Calculated properties

## tetragonal Ag2 Bi1 Y5 [I4/mcm], neutral Bi vacancy
DFT-PBEsol results
change in total cell magnetization due to one vacancy: 0.00 Bohr magnetons

## orthorhombic Cu1 S3 V1 [C2221], neutral Cu vacancy
DFT-r2SCAN results
change in total cell magnetization due to one vacancy: 0.92 Bohr magnetons

## cubic zirconium(III) nitride, neutral N vacancy
DFT-r2SCAN results
change in total cell magnetization due to one vacancy: 0.00 Bohr magnetons

## Sr2RuTaO6 [P21/c], neutral O vacancy
DFT-r2SCAN results
change in total cell magnetization due to one vacancy: 0.00 Bohr magnetons

## monoclinic ordered W0.5Mo0.5Se2 [Pm], neutral Se vacancy
HSE06+D3 results
change in total cell magnetization due to one vacancy: 0.00 Bohr magnetons

## SmSe2S [Cmcm], neutral S vacancy
r2SCAN+rVV10 results
remark: 4f moments left out
change in total cell magnetization due to one vacancy: 0.00 Bohr magnetons

## tetragonal iron palladium [P4/nmm], neutral Fe vacancy
DFT-r2SCAN results
change in total cell magnetization due to one vacancy: -2.98 Bohr magnetons

## trigonal B2 N2 O3 Sn1 Ti1 [P312], neutral N vacancy
DFT-r2SCAN results
change in total cell magnetization due to one vacancy: 1 Bohr magnetons